Simulation summary

r2SCAN+rVV10 with HSE06 band edges run on 1T-HfS₂, Clᵢ defect, with the pure elements as reservoirs (remark: a lower state may be missing; the guest may have taken a host atom's site; not converged with the cell's size; not checked against measurements) finished: formation energy with the Fermi level at midgap = 0.65 eV, most stable charge state with the Fermi level at midgap = 1 e